Calculated properties

Formula	Symmetry	Case	Theory	Remark	Result
CaLaZn	#107	-	LDA (VWN)	-	N(E) within ~0.2 eV of EF 0.884 states/eV per atom; mean Fermi velocity ⟨vF⟩ 2.696 10⁵ m/s
SnGe₂Pb₂	#44	-	MS0	-	N(E) within ~0.2 eV of EF 0.178 states/eV per atom
TiVB₂	#26	-	MS2	-	N(E) within ~0.2 eV of EF 0.425 states/eV per atom
IrCo₅	#189	-	PBEsol	-	N(E) within ~0.2 eV of EF 1.217 states/eV per atom; spin polarisation near the Fermi level -8.67 %; largest on-site spin moment 1.653 μB
Heusler TiCu₂Al	-	-2.4% (111) biaxial strain	LDA	-	N(E) within ~0.2 eV of EF 0.424 states/eV per atom; mean Fermi velocity ⟨vF⟩ 4.923 10⁵ m/s
Ba₂HfTaO₆	#123	+2% biaxial strain parallel to (110), zero out-of-plane strain	BEEF-vdW	-	N(E) within ~0.2 eV of EF 0.276 states/eV per atom; strain energy 12.81 meV atom⁻¹; half-trace of the in-plane stress tensor (compression negative) 7.026 GPa
SrNi₂Si₂	#139	-	PBEsol	-	N(E) within ~0.2 eV of EF 0.614 states/eV per atom; shear modulus (VRH average) 52.88 GPa; Young's modulus (Voigt–Reuss–Hill average) 131.9 GPa; elastic constant C11 191.9 GPa; elastic constant C12 40.42 GPa; elastic constant C13 58.60 GPa
TmCuGe	#186	uniaxially strained by +2.4% along [112̄0]	HSE06	-	N(E) within ~0.2 eV of EF 0.129 states/eV per atom; spin polarisation near the Fermi level 9.79 %; largest on-site spin moment 2.006 μB
RuNi2Cu3	Pm	+2% biaxial strain in the (010) plane	HSE06	-	N(E) within ~0.2 eV of EF 0.494 states/eV per atom
LaIrGa₅	#123	lattice parameters set to LaCoGa₅ values	r²SCAN	-	N(E) within ~0.2 eV of EF 0.276 states/eV per atom
Sc₄ZrFe₅	#123	at p = 6 GPa	N12	-	N(E) within ~0.2 eV of EF 1.137 states/eV per atom; largest on-site spin moment 1.113 μB
Ru2PtAl3	Cmmm	-	HISS	doubtful: the average over energy may be far from the value at the Fermi level itself, and can even change the other way	N(E) within ~0.2 eV of EF 0.164 states/eV per atom
Ni₃N₂	#167	-	HSE06	doubtful: it relaxed to a cell whose proportions differ from the given one's by over 8%	N(E) within ~0.2 eV of EF 0.275 states/eV per atom
NiPSiO	#26	-	r²SCAN	-	N(E) within ~0.2 eV of EF 0.282 states/eV per atom
Ba₂SnBi₅	#107	lattice parameters set to Ba₂AlBi₅ values	HSE06	-	N(E) within ~0.2 eV of EF 0.413 states/eV per atom
HgCu₄S₅	#82	-	r²SCAN	-	N(E) within ~0.2 eV of EF 0.718 states/eV per atom
Ni3AlS4	I-42m	-	BLYP	-	N(E) within ~0.2 eV of EF 0.873 states/eV per atom
VCuTe₂	#11	-	r²SCAN	-	N(E) within ~0.2 eV of EF 0.238 states/eV per atom; spin polarisation near the Fermi level 88.99 %; largest on-site spin moment 2.148 μB
Au₂CuTiTe₄	#121	-	PBEsol	-	N(E) within ~0.2 eV of EF 0.702 states/eV per atom; elastic constant C11 65.19 GPa; elastic constant C12 66.83 GPa; elastic constant C13 57.99 GPa; elastic constant C33 66.40 GPa; elastic constant C44 -3.80 GPa
Sr₂Zn₃Ga₄Pb	#115	uniaxially strained by -0.8% along [110]	r²SCAN	-	N(E) within ~0.2 eV of EF 0.321 states/eV per atom; strain energy 0.490 meV atom⁻¹; σ_uniaxial (tensile > 0) -0.638 GPa
Ti₃Se₂Te₄	#164	-	HSE06+D3(BJ)	-	N(E) within ~0.2 eV of EF 0.299 states/eV per atom
CuNi₅Zn₂	#139	-	r²SCAN+rVV10	-	N(E) within ~0.2 eV of EF 0.771 states/eV per atom; spin polarisation near the Fermi level -57.10 %; largest on-site spin moment 0.518 μB
CaGe₂P₂	#166	+1.6% biaxial strain parallel to (0001), zero out-of-plane strain	HSE06	-	N(E) within ~0.2 eV of EF 0.039 states/eV per atom
LaZnGa	#194	-	r²SCAN+D3(BJ)	-	N(E) within ~0.2 eV of EF 0.523 states/eV per atom
HfTi4C4P	I4/mmm	on the lattice of HfZr4C4P	LDA	-	N(E) within ~0.2 eV of EF 0.257 states/eV per atom
SrLa2Ag3Au3	P-62m	on the lattice of SrLa2Cu3Ag3	PBEsol	-	N(E) within ~0.2 eV of EF 0.583 states/eV per atom
BaPtSi₃	#107	-4.5% (001) biaxial strain	AM05	-	N(E) within ~0.2 eV of EF 0.283 states/eV per atom
ScIr₂In	#225	-	LDA (VWN)	-	N(E) within ~0.2 eV of EF 0.244 states/eV per atom; mean Fermi velocity ⟨vF⟩ 3.862 10⁵ m/s
Ag₈Co	#139	-	PBEsol+SOC	not the ground state	N(E) within ~0.2 eV of EF 0.616 states/eV per atom; largest on-site spin moment 1.678 μB; largest single-atom μ_orb (magnitude) 0.214 μB
Pt₂B	#58	at p = 8 GPa	LDA	-	N(E) within ~0.2 eV of EF 0.246 states/eV per atom
DyCu2Pb	Fm-3m	-	HSE06	-	N(E) within ~0.2 eV of EF 1.700 states/eV per atom; spin polarisation near the Fermi level -86.71 %; largest on-site spin moment 4.943 μB
Sr₂Au₃Ag₄	#69	lattice parameters set to Sr₂Pd₃Ag₄ values	r²SCAN	-	N(E) within ~0.2 eV of EF 0.303 states/eV per atom